compound; symmetry; case; method; result
TaNb4Mn5; #123; -; DFT (PBEsol); electronic density of states near the Fermi level (within about 0.2 eV) 0.320 states/eV per atom
AuCu3; #47; -; r2SCAN+rVV10+SOC; "electronic density of states near the Fermi level (within about 0.2 eV) 0.285 states/eV per atom; Fermi-surface average of vF 9.562 10⁵ m/s"
NiZn2Al6(10-10) slab; #189; 6.0-Å-thick slab; DFT (r2SCAN); electronic density of states near the Fermi level (within about 0.2 eV) 0.355 states/eV per atom
SrNiGe2(11-20) slab; #166; 4.0-Å-thick slab; DFT-LDA; electronic density of states near the Fermi level (within about 0.2 eV) 0.765 states/eV per atom